{"compound": "Ti₅Ru₆Sb", "space_group": "Immm", "system": "(001) slab, 19.6 Å film", "method": "SevenNet-l3i5 (machine-learned potential)", "surface energy γ [J m⁻²]": 2.31}
{"compound": "ScInAlN₃", "space_group": "C2/c", "system": "(010) slab, 9.3 Å film", "method": "HSE06", "remark": "doubtful: it includes the strain energy of another functional's geometry", "surface energy γ [J m⁻²]": 2.27}
{"compound": "La₂AlSi", "space_group": "Pmc2₁", "system": "(010) slab, 6.1 Å film", "method": "rev-vdW-DF2", "remark": "doubtful: it includes the strain energy of another functional's geometry", "surface energy γ [J m⁻²]": 1.18}
{"compound": "MoRhP", "space_group": "Pnma", "system": "(010) slab, 7.8 Å film", "method": "HISS", "remark": "doubtful: it includes the strain energy of another functional's geometry", "surface energy γ [J m⁻²]": 2.94}
{"compound": "FeRhPd", "space_group": "P4/nmm", "system": "(100) surface, 5.4 Å film", "method": "PET-OMat-S (machine-learned potential)", "remark": "doubtful: the cells may differ in a second way, such as a distortion that only some of them made, so their differences needn't come from the stated change", "surface energy γ [J m⁻²]": 1.94}
{"compound": "Ca3WN3", "space_group": "P63/m", "system": "(0001) surface, 12.5 Å film", "method": "LDA", "remark": "doubtful: it includes the strain energy of another functional's geometry", "surface energy γ [J m⁻²]": 0.88}
{"compound": "Ca₅ZnO₆", "space_group": "C2/m", "system": "(010) slab, 10.0 Å film", "method": "PBEsol", "surface energy γ [J m⁻²]": 1.42}
{"compound": "La₂Ti₂O₇ (lanthanum dititanate)", "space_group": "C2/m", "system": "(110) slab, 11.6 Å film", "method": "vdW-DF2", "remark": "doubtful: it includes the strain energy of another functional's geometry", "surface energy γ [J m⁻²]": 0.80}
{"compound": "Hf₂AsP", "space_group": "R3̄m", "system": "(101̄0) slab, 6.4 Å film", "method": "PBEsol", "surface energy γ [J m⁻²]": 1.61}
{"compound": "L21 TiCo₂Si", "system": "(110) slab, 4.0 Å film", "method": "PBEsol+SOC", "remark": "doubtful: it includes the strain energy of another functional's geometry", "surface energy γ [J m⁻²]": 2.11}
{"compound": "Cu₂O₃ (copper sesquioxide)", "space_group": "Fdd2", "system": "(110) slab, 11.2 Å film", "method": "r2SCAN", "surface energy γ [J m⁻²]": 1.53}
{"compound": "LaYAsSb", "space_group": "R3m", "system": "(11-20) surface, 6.5 Å film", "method": "PBEsol", "surface energy γ [J m⁻²]": 1.22}